near-interface Ga_Al in an a-Al₂O₃/a-InGaZnO₄ stack, within a-Al₂O₃, 0.4 Å beyond interface 2, first shell of 4 O; TASK (remark: one site in one model; shallow levels aren't counted); thermodynamically stable charge state for all Fermi levels in the gap of amorphous InGaZnO₄ 0.00 e